First-principles data

[HSE06+D3] ZrSe3 (zirconium triselenide) (space group P21/m), +1.6% uniaxial deformation along [001]: computed smallest direct gap = 1.346 eV, energy relative to the unstrained cell = 0.378 meV/atom, uniaxial stress, positive in tension = 0.329 GPa
[PBEsol] BiNiAu6 (space group P4/mmm), keeping the Pd6NiBi lattice: mean distance to the nearest neighbour = 2.694 Å, mean distance from the Au site to its 12 nearest neighbours = 2.783 Å
[optPBE-vdW] NiW3MoSi7 (space group Pmm2): energy of formation = 0.21 eV per atom
[r²SCAN+D3(BJ)] S (elemental sulfur) (space group C2/c), (100)-plane biaxial strain: +1.5%: mean electron mass = 0.83 electron masses
[r2SCAN] Ni2In-type strontium difluoride (space group P63/mmc): median energy of the optical transitions = 14.28 eV
[MS0] Ga3InS4 (space group R3m), under 4 GPa: computed band gap = 1.55 eV
[rev-vdW-DF2] ReVSe2Te2 (space group P-6m2): net moment = 0.14 μB per atom
[r2SCAN] PbIrBa (space group P4/nmm), under 2 GPa: reflectance at 589 nm = 51.60 %, refractive index at 589 nm = 2.793, extinction coefficient at 589 nm = 2.949, refractive index at 193 nm = 1.580, extinction coefficient at 193 nm = 2.168
[PBEsol] Sn2CoFe4 (space group R-3m), under 3 GPa: volume = 13.1 Å³ per atom
[TASK] Al2SeSCl2 (space group Pm) (remark: doubtful): mean electron mass = 0.48 electron masses
[optB88-vdW+SOC] Pd3CoFe2 (space group P2/m): net moment = 1.46 μB per atom
[PET-OMat-S (machine-learned potential)] Cd3HfSe2Br6 (space group P21/c): shear modulus (Hill average) = 8.88 GPa, Young's modulus (Hill average) = 22.68 GPa, Poisson's ratio (Hill average) = 0.277, longitudinal speed of sound in a polycrystal = 2.439 km/s, transverse speed of sound in a polycrystal = 1.356 km/s, elastic Debye temperature = 140.1 K
[HSE06] Zr4AgC2Bi (space group P-6m2): computed band gap = 0.00 eV
[r²SCAN+rVV10] Sn2TaS2Se4 (space group C2/m): volume = 24.5 Å³ per atom
[HSE06+D3] C4O2S4 (space group P21/c), under 1 GPa: mean electron mass = 2.01 electron masses
[HSE06] CdMgTe2 (space group Amm2): computed smallest direct gap = 2.182 eV, median energy of the optical transitions = 5.567 eV
[HSE06] Na3Ba3Sb2Bi (space group P-62m), +2.4% shear strain between [11-20] and [0001]: mean electron mass = 0.15 electron masses
[HSE06@PBE] Pb2BiTaO6 (space group C2/m), -3% biaxial strain in the (100) plane, other dimensions held: computed band gap = 2.52 eV
[PBEsol] NpS2 (space group P4/nmm): density of states within about 0.2 eV of the Fermi level = 1.873 states/eV per atom, spin polarisation near the Fermi level = 83.88 %, largest spin moment on one atom = 3.498 μB
[PBEsol] Al2GaInP2SbAs (space group Cm), (010)-plane biaxial strain: -2%: energy relative to the unstrained cell = 8.079 meV/atom, mean in-plane stress, positive in tension = -2.684 GPa
[LDA] Pt2Pu (space group Fd-3m): computed band gap = 0.00 eV [experiment: band gap = 0 eV (MgCu2 type, metallic, no gap)]
[PBEsol] Cu2ZnSnS4 (copper zinc tin sulphide) (space group Ama2), +2.4% uniaxial deformation along [100], cell otherwise fixed: reflectance at 589 nm = 24.75 %, refractive index at 589 nm = 2.747, extinction coefficient at 589 nm = 0.750, refractive index at 193 nm = 2.089, extinction coefficient at 193 nm = 2.095 [experiment: unstrained Cu2ZnSnS4 (I-4): refractive index = 2.812 (at 619.9 nm, 300 K, spectroscopic ellipsometry)]
[r2SCAN] ZnHf4C3 (space group P63/mmc): density = 11.76 g/cm³, mean distance to the nearest neighbour = 2.344 Å, lattice constant a = 3.280 Å, lattice constant c = 24.73 Å, mean distance from the Zn site to its 12 nearest neighbours = 3.122 Å
[LAK] TiP-type HfAs (space group P63/mmc): volume = 20.2 Å³ per atom